- Sn<sub>5</sub>Sb<sub>4</sub>As (I4/mmm): r2SCAN+rVV10 energy of formation -0.01 eV/atom